Simulation summary

* LuAg2 (I4/mmm): GGA-PBEsol enthalpy of formation -0.34 eV/atom